Calculated properties

Formula, Space group, System, Theory, Result
monoclinic cerium cobalt silicide Ce3Co2Si4, "C2/m, no. 12", -, DFT (r2SCAN), ρ 6.42 g/cm3; signed distance to the hull of all other phases (positive above) 43 meV/atom; cohesive energy 5.12 eV/atom; DOS(EF) 0.73 per eV per atom
ScCd3, P63/mmc, (0001) surface, r²SCAN+rVV10, E_surf 1.04 J/m^2